According to PBEsol ΔSCF on r2SCAN+rVV10 geometries, a surface Hf atom (bonded to 6 O, and to F of the adsorbate; 0.9 Å below the adsorbate-free surface's top heavy atom; one of 2 alike) beside intact adsorbed octafluorocyclobutane on pristine (-111) facet of m-HfO₂ (surface coverage 0.76 nm⁻²) (remark: its lab check passed, but had no case like this; less sure for a transition metal in a compound) has a Hf 4f7/2 chemical shift referenced to the substrate's own Hf 4f7/2 line of -0.03 eV.